At the RPBE level, Sn_4 cluster on the clean distorted cubic TaN(100) surface (lowest form found, unreacted with the surface) (remark: the same calculation in r2SCAN+rVV10 missed its lab check; a soft, vacancy-free slab, unlike the real crystal) shows a per-atom dissociation energy of the supported cluster into isolated adatoms of 0.06 eV, an energy to remove one atom from the cluster as an isolated adatom of 0.22 eV, a per-atom atomization energy of the supported cluster, to free atoms and the bare surface of 2.73 eV and a reaction energy for dissociation into adsorbed fragments of 2 and 2 atoms of 0.16 eV.
According to PBEsol (partly with r²SCAN force constants) + T-matrix and Boltzmann transport, Rh incorporated on the In sublattice (RhIn) in bixbyite indium oxide [Ia-3] (S6-symmetric In site, neutral, 1e20 defects/cm³) (remark: the same calculation in r2SCAN missed its lab check) has a lattice thermal conductivity at room temperature with a boundary scattering length of 20 nm of 3.48 W m-1 K-1, a lattice thermal conductivity at room temperature with a boundary scattering length of 100 nm of 5.84 W m-1 K-1 and a lattice thermal conductivity at room temperature with a boundary scattering length of 1000 nm of 9.83 W m-1 K-1.